First-principles data

## KSiBO4 in P31c, gap: HSE06, wavelength: 193, thickness: 500
an independent-particle absorption spectrum with spin-orbit coupling (PBE, with HSE06's shift) results
constringence including spin-orbit effects: 87.6